{"compound": "interface of InxGa1−xAs (x = 0.125) with Al0.0625Ga0.9375As0.625Sb0.375, strained to Al0.0625Ga0.9375As0.625Sb0.375 (001)", "method": "HSE06 with spin–orbit coupling", "barrier height for electrons going from In0.125Ga0.875As to Al0.0625Ga0.9375As0.625Sb0.375 [eV]": 0.298, "barrier height for holes going from In0.125Ga0.875As to Al0.0625Ga0.9375As0.625Sb0.375 [eV]": -0.228, "calculated Eg(In0.125Ga0.875As) [eV]": 0.772, "calculated Eg(Al0.0625Ga0.9375As0.625Sb0.375) [eV]": 0.842}
{"compound": "interface of InxGa1−xP (x = 0.5) with In0.0625Al0.125Ga0.8125P, strained to GaAs (001)", "method": "HSE06 with spin–orbit coupling", "barrier height for electrons going from In0.5Ga0.5P to In0.0625Al0.125Ga0.8125P [eV]": -0.124, "barrier height for holes going from In0.5Ga0.5P to In0.0625Al0.125Ga0.8125P [eV]": -0.0983, "calculated Eg(In0.5Ga0.5P) [eV]": 1.94, "calculated Eg(In0.0625Al0.125Ga0.8125P) [eV]": 1.72}
{"compound": "AlAs0.875Sb0.125/GaAs on GaAs(110)", "method": "HSE06 with spin–orbit coupling", "barrier height for electrons going from AlAs0.875Sb0.125 to GaAs [eV]": -0.0264, "barrier height for holes going from AlAs0.875Sb0.125 to GaAs [eV]": -0.268, "calculated Eg(AlAs0.875Sb0.125) [eV]": 1.60, "calculated Eg(GaAs) [eV]": 1.30}
{"compound": "Si0.03125Ge0.96875/Si0.125Ge0.875 on Si0.75Ge0.25(110)", "method": "HSE06 with spin–orbit coupling", "barrier height for electrons going from Si0.03125Ge0.96875 to Si0.125Ge0.875 [eV]": -0.0198, "barrier height for holes going from Si0.03125Ge0.96875 to Si0.125Ge0.875 [eV]": 0.0979, "calculated Eg(Si0.03125Ge0.96875) [eV]": 0.471, "calculated Eg(Si0.125Ge0.875) [eV]": 0.549}
{"compound": "interface of β-AlInxGa1−xO3 (x = 0.25) with β-AlGaO3, strained to β-AlIn0.25Ga0.75O3 (−201)", "method": "a dielectric-dependent hybrid with spin–orbit coupling", "barrier height for electrons going from β-AlIn0.25Ga0.75O3 to β-AlGaO3 [eV]": 0.176, "calculated Eg(β-AlIn0.25Ga0.75O3) [eV]": 5.77, "calculated Eg(β-AlGaO3) [eV]": 6.12}
{"compound": "interface of Ge with GaAs, strained to GaAs (110)", "method": "HSE06 with spin–orbit coupling", "remark": "this method failed a lab check: barrier for electrons", "barrier height for electrons going from Ge to GaAs [eV]": 0.0106, "observed": "the interface of GaAs with Ge: conduction band offset 0.15 eV (in size, p-Ge on N,P-GaAs, C-V intercept)"}
{"compound": "interface of Si1−xGex (x = 0.03125) with Si1−xGex (x = 0.15625), strained to Si (001)", "method": "HSE06 with spin–orbit coupling", "barrier height for electrons going from Si0.96875Ge0.03125 to Si0.84375Ge0.15625 [eV]": 0.0343, "barrier height for holes going from Si0.96875Ge0.03125 to Si0.84375Ge0.15625 [eV]": -0.130, "calculated Eg(Si0.96875Ge0.03125) [eV]": 1.10, "calculated Eg(Si0.84375Ge0.15625) [eV]": 1.00}
{"compound": "interface of ZnS1−xTex (x = 0.1875) with ZnSe, strained to ZnSe (110)", "method": "HSE06 with spin–orbit coupling", "barrier height for electrons going from ZnS0.8125Te0.1875 to ZnSe [eV]": 0.0538, "barrier height for holes going from ZnS0.8125Te0.1875 to ZnSe [eV]": 0.160, "calculated Eg(ZnS0.8125Te0.1875) [eV]": 2.11, "calculated Eg(ZnSe) [eV]": 2.32}
{"compound": "interface of BaTiO3 with KxAg1−xTaO3 (x = 0.5), strained to BaTiO3 (001)", "method": "a dielectric-dependent hybrid with spin–orbit coupling", "remark": "this method failed a lab check: barrier for electrons", "barrier height for electrons going from BaTiO3 to K0.5Ag0.5TaO3 [eV]": 0.319}
{"compound": "interface of ZnxMg1−xS (x = 0.25) with Ge, strained to Ge (110)", "method": "HSE06 with spin–orbit coupling", "remark": "this method failed a lab check: barrier for electrons", "barrier height for electrons going from Zn0.25Mg0.75S to Ge [eV]": -0.292}
{"compound": "interface of AlxGa1−xAs (x = 0.3125) with InxGa1−xP (x = 0.625), strained to GaAs (001)", "method": "HSE06 with spin–orbit coupling", "barrier height for electrons going from Al0.3125Ga0.6875As to In0.625Ga0.375P [eV]": -0.236, "barrier height for holes going from Al0.3125Ga0.6875As to In0.625Ga0.375P [eV]": 0.263, "calculated Eg(Al0.3125Ga0.6875As) [eV]": 1.72, "calculated Eg(In0.625Ga0.375P) [eV]": 1.75}
{"compound": "SrHfO3/PbTiO3 on KNbO3(001)", "method": "a dielectric-dependent hybrid with spin–orbit coupling", "remark": "this method failed a lab check: barrier for electrons", "barrier height for electrons going from SrHfO3 to PbTiO3 [eV]": -2.44}
{"compound": "interface of GaAs with In0.0625Al0.1875Ga0.75As0.5P0.5, strained to GaAs (001)", "method": "HSE06 with spin–orbit coupling", "barrier height for electrons going from GaAs to In0.0625Al0.1875Ga0.75As0.5P0.5 [eV]": 0.284, "barrier height for holes going from GaAs to In0.0625Al0.1875Ga0.75As0.5P0.5 [eV]": 0.270, "calculated Eg(GaAs) [eV]": 1.30, "calculated Eg(In0.0625Al0.1875Ga0.75As0.5P0.5) [eV]": 1.86}
{"compound": "interface of InxGa1−xSb (x = 0.5625) with InxAl1−xSb (x = 0.1875), strained to In0.375Ga0.625Sb (001)", "method": "HSE06 with spin–orbit coupling", "barrier height for electrons going from In0.5625Ga0.4375Sb to In0.1875Al0.8125Sb [eV]": 0.795, "barrier height for holes going from In0.5625Ga0.4375Sb to In0.1875Al0.8125Sb [eV]": 0.422, "calculated Eg(In0.5625Ga0.4375Sb) [eV]": 0.207, "calculated Eg(In0.1875Al0.8125Sb) [eV]": 1.42}
{"compound": "interface of BaTiO3 with SrHfxTi1−xO3 (x = 0.75), strained to KTaO3 (001)", "method": "a dielectric-dependent hybrid with spin–orbit coupling", "remark": "this method failed a lab check: barrier for electrons", "barrier height for electrons going from BaTiO3 to SrHf0.75Ti0.25O3 [eV]": 1.20}
{"compound": "interface of InxGa1−xSb (x = 0.4375) with InxAl1−xSb (x = 0.5), strained to In0.25Al0.75Sb (001)", "method": "HSE06 with spin–orbit coupling", "barrier height for electrons going from In0.4375Ga0.5625Sb to In0.5Al0.5Sb [eV]": 0.583, "barrier height for holes going from In0.4375Ga0.5625Sb to In0.5Al0.5Sb [eV]": 0.205, "calculated Eg(In0.4375Ga0.5625Sb) [eV]": 0.256, "calculated Eg(In0.5Al0.5Sb) [eV]": 1.04}
{"compound": "Si0.8125Ge0.1875/Si0.375Ge0.625 on Si(110)", "method": "HSE06 with spin–orbit coupling", "barrier height for electrons going from Si0.8125Ge0.1875 to Si0.375Ge0.625 [eV]": 0.0906, "barrier height for holes going from Si0.8125Ge0.1875 to Si0.375Ge0.625 [eV]": -0.470, "calculated Eg(Si0.8125Ge0.1875) [eV]": 0.955, "calculated Eg(Si0.375Ge0.625) [eV]": 0.575}
{"compound": "In0.5Ga0.5Sb/In0.0625Al0.9375Sb on GaSb(001)", "method": "HSE06 with spin–orbit coupling", "barrier height for electrons going from In0.5Ga0.5Sb to In0.0625Al0.9375Sb [eV]": 0.542, "barrier height for holes going from In0.5Ga0.5Sb to In0.0625Al0.9375Sb [eV]": 0.533, "calculated Eg(In0.5Ga0.5Sb) [eV]": 0.328, "calculated Eg(In0.0625Al0.9375Sb) [eV]": 1.40}
{"compound": "Al0.125Ga0.875As0.5625P0.4375/GaAs0.9375P0.0625 on GaAs(001)", "method": "HSE06 with spin–orbit coupling", "barrier height for electrons going from Al0.125Ga0.875As0.5625P0.4375 to GaAs0.9375P0.0625 [eV]": -0.244, "barrier height for holes going from Al0.125Ga0.875As0.5625P0.4375 to GaAs0.9375P0.0625 [eV]": -0.181, "calculated Eg(Al0.125Ga0.875As0.5625P0.4375) [eV]": 1.78, "calculated Eg(GaAs0.9375P0.0625) [eV]": 1.35}
{"compound": "interface of β-Al0.25In0.25Ga1.5O3 with β-(AlxGa1−x)2O3 (x = 0.25), strained to β-Al0.25In0.25Ga1.5O3 (010)", "method": "a dielectric-dependent hybrid with spin–orbit coupling", "barrier height for electrons going from β-Al0.25In0.25Ga1.5O3 to β-Al0.5Ga1.5O3 [eV]": 0.449, "calculated Eg(β-Al0.25In0.25Ga1.5O3) [eV]": 4.94, "calculated Eg(β-Al0.5Ga1.5O3) [eV]": 5.32}
{"compound": "Sr0.5Pb0.5HfO3/BaSnO3 on PrScO3(001)", "method": "a dielectric-dependent hybrid with spin–orbit coupling", "remark": "this method failed a lab check: barrier for electrons", "barrier height for electrons going from Sr0.5Pb0.5HfO3 to BaSnO3 [eV]": -2.06}
{"compound": "interface of In0.125Ga0.875As0.6875P0.3125 with AlxGa1−xAs (x = 0.75), strained to In0.125Al0.875As (110)", "method": "HSE06 with spin–orbit coupling", "barrier height for electrons going from In0.125Ga0.875As0.6875P0.3125 to Al0.75Ga0.25As [eV]": 0.404, "barrier height for holes going from In0.125Ga0.875As0.6875P0.3125 to Al0.75Ga0.25As [eV]": 0.318, "calculated Eg(In0.125Ga0.875As0.6875P0.3125) [eV]": 1.22, "calculated Eg(Al0.75Ga0.25As) [eV]": 1.94}
{"compound": "interface of GaP with ZnS, strained to GaP (110)", "method": "HSE06 with spin–orbit coupling", "remark": "this method failed a lab check: barrier for electrons", "barrier height for electrons going from GaP to ZnS [eV]": -0.0287}
{"compound": "interface of GaN with InxGa1−xN (x = 0.125), strained to In0.25Ga0.75N (0001)", "method": "HSE06 with spin–orbit coupling", "barrier height for electrons going from GaN to In0.125Ga0.875N [eV]": -0.253, "calculated Eg(GaN) [eV]": 2.83, "calculated Eg(In0.125Ga0.875N) [eV]": 2.59}
{"compound": "interface of GaAs1−xPx (x = 0.125) with AlxGa1−xAs (x = 0.3125), strained to GaAs (001)", "method": "HSE06 with spin–orbit coupling", "barrier height for electrons going from GaAs0.875P0.125 to Al0.3125Ga0.6875As [eV]": 0.169, "barrier height for holes going from GaAs0.875P0.125 to Al0.3125Ga0.6875As [eV]": 0.148, "calculated Eg(GaAs0.875P0.125) [eV]": 1.40, "calculated Eg(Al0.3125Ga0.6875As) [eV]": 1.72}
{"compound": "β-Al1.25Ga0.75O3/β-Al1.5Ga0.5O3 on β-Al0.5Ga1.5O3(001)", "method": "a dielectric-dependent hybrid with spin–orbit coupling", "barrier height for electrons going from β-Al1.25Ga0.75O3 to β-Al1.5Ga0.5O3 [eV]": 0.159, "calculated Eg(β-Al1.25Ga0.75O3) [eV]": 6.49, "calculated Eg(β-Al1.5Ga0.5O3) [eV]": 6.75}
{"compound": "K0.5Ag0.5TaO3/Ca0.5Pb0.5TiO3 on SrTiO3(001)", "method": "a dielectric-dependent hybrid with spin–orbit coupling", "remark": "this method failed a lab check: barrier for electrons", "barrier height for electrons going from K0.5Ag0.5TaO3 to Ca0.5Pb0.5TiO3 [eV]": -0.124}
{"compound": "ZnTe/Hg0.3125Mg0.6875Se on ZnTe(001)", "method": "HSE06 with spin–orbit coupling", "barrier height for electrons going from ZnTe to Hg0.3125Mg0.6875Se [eV]": -1.06, "barrier height for holes going from ZnTe to Hg0.3125Mg0.6875Se [eV]": 0.936, "calculated Eg(ZnTe) [eV]": 1.99, "calculated Eg(Hg0.3125Mg0.6875Se) [eV]": 1.86}
{"compound": "interface of In0.1875Al0.125Ga0.6875P with AlAs1−xPx (x = 0.1875), strained to GaAs (001)", "method": "HSE06 with spin–orbit coupling", "barrier height for electrons going from In0.1875Al0.125Ga0.6875P to AlAs0.8125P0.1875 [eV]": -0.135, "barrier height for holes going from In0.1875Al0.125Ga0.6875P to AlAs0.8125P0.1875 [eV]": 0.205, "calculated Eg(In0.1875Al0.125Ga0.6875P) [eV]": 1.89, "calculated Eg(AlAs0.8125P0.1875) [eV]": 1.96}
{"compound": "In0.5625Al0.4375P/GaAs on Al0.0625Ga0.9375As(001)", "method": "HSE06 with spin–orbit coupling", "barrier height for electrons going from In0.5625Al0.4375P to GaAs [eV]": -0.218, "barrier height for holes going from In0.5625Al0.4375P to GaAs [eV]": -0.683, "calculated Eg(In0.5625Al0.4375P) [eV]": 2.20, "calculated Eg(GaAs) [eV]": 1.30}
{"compound": "interface of In0.4375Ga0.5625As0.25P0.75 with In0.375Al0.5625Ga0.0625As, strained to In0.25Al0.75As (001)", "method": "HSE06 with spin–orbit coupling", "barrier height for electrons going from In0.4375Ga0.5625As0.25P0.75 to In0.375Al0.5625Ga0.0625As [eV]": 0.207, "barrier height for holes going from In0.4375Ga0.5625As0.25P0.75 to In0.375Al0.5625Ga0.0625As [eV]": -0.0198, "calculated Eg(In0.4375Ga0.5625As0.25P0.75) [eV]": 1.44, "calculated Eg(In0.375Al0.5625Ga0.0625As) [eV]": 1.63}
{"compound": "interface of GaP with GaAs1−xPx (x = 0.1875), strained to GaP (001)", "method": "HSE06 with spin–orbit coupling", "barrier height for electrons going from GaP to GaAs0.8125P0.1875 [eV]": -0.00788, "barrier height for holes going from GaP to GaAs0.8125P0.1875 [eV]": -0.613, "calculated Eg(GaP) [eV]": 2.22, "calculated Eg(GaAs0.8125P0.1875) [eV]": 1.60}